crystal & space group & theory & volume [Å³/atom] \\
\hline
CsBaLa3Sb2TeSeS & R3m, no. 160 & HSE06 hybrid DFT & 36.8 \\
LaIrH6 & F-43m, no. 216 & r2SCAN meta-GGA & 11.8 \\